Calculated properties

trigonal In$_{4}$Se$_{3}$S (space group #156) by rSCAN (remark: doubtful: it includes the strain energy of another functional's geometry) -> E$_{form}$ -0.7 eV atom⁻¹
Na3LiO4 (space group Cm) by RPA@r2SCAN -> E$_{form}$ -1.3 eV atom⁻¹